First-principles data

ZnBeGe2N4 (I-4), N vacancy by HSE06 -> transition level above valence band (+1/0) 2.58 eV, transition level below conduction band (+1/0) 1.24 eV, transition level above valence band (0/-1) 3.18 eV, transition level below conduction band (0/-1) 0.64 eV
monoclinic CdZn₂S₃ (Cc), Al substitutional on Zn, 4a site, fractional coordinates 0.0, 0.42, 0.0, growth limit where the defect forms most readily by r2SCAN with HSE06 band edges -> formation energy with Fermi level at valence band top (charge +1) -1.87 eV, formation energy with Fermi level at valence band top (charge 0) 0.92 eV
wurtzite GaN (P63mc), Li on Ga's site next to S on N's site by r2SCAN -> transition level above valence band (+1/0) -0.06 eV, transition level above valence band (0/-1) 0.35 eV
monoclinic BiSbTe₃ (P2/m), (001) surface, outermost layer 2 Te, subsurface BiSb by r2SCAN+rVV10 -> outer atoms move out from slab middle (Te) -0.01 Å